{"compound": "amorphous SiO₂ with 4.1 OH/nm²", "system": "band of the O-H stretch of weakly hydrogen-bonded OH bonded to Si (one mode per cell) at the reacting site after the step O-H* + SiH2I2 → O-SiH2I* + HI, 1.5 nm² cell", "method": "r2SCAN+rVV10", "remark": "one small patch, and a learned potential made the glass; the product may have lower forms", "mean internuclear distance r of the bonds taking part in the stretch [Å]": 0.969, "k_∥ (Cartesian, interatomic, along the bond) [eV/Å²]": 45.5, "length of the H···I hydrogen bond [Å]": 2.71}